Formula & Space group & Theory & Energy of formation [eV/atom] \\
\hline
Hf2RhGe & P21/m & DFT (r2SCAN) & -0.79 \\
Cr4MoTi & F-43m, No. 216 & DFT (r2SCAN) & 0.17 \\